Relaxed structures from a DFT study of the gas-phase protolysis NiCp(NO) + HCOOH → Ni(HCOO)(NO) + CpH

They can include metastable forms and fragments. Learned potentials proposed many of the starting structures.

A free molecule (1 C, 1 H, 1 N, 1 Ni and 3 O atoms, singlet), relaxed in ωB97X-D3(BJ):
7
pbc="F F F"
Ni 0.138 -0.553 0.345
N 0.492 -1.939 1.211
O 0.738 -2.893 1.808
O -0.786 0.26 -1.255
C -0.351 1.379 -0.862
H -0.583 2.298 -1.435
O 0.351 1.448 0.188

The products' complex (6 C, 7 H, 1 N, 1 Ni and 3 O atoms, singlet), relaxed in ωB97X-D3(BJ):
18
pbc="F F F"
Ni 1.371 -0.445 0.694
C -1.292 -0.688 -0.922
H -1.406 -1.459 -1.685
C -1.456 0.64 -1.079
H -1.726 1.152 -2.004
C -1.167 1.355 0.211
H -2.058 1.882 0.599
C -0.783 0.235 1.143
H -0.658 0.353 2.221
C -0.879 -0.955 0.468
H -0.789 -1.952 0.907
N 1.951 -0.769 2.275
O 1.941 -1.042 3.411
O 1.743 -1.277 -1.174
C 1.838 -0.101 -1.616
H 2.053 0.067 -2.691
O 1.687 0.892 -0.85
H -0.37 2.109 0.092
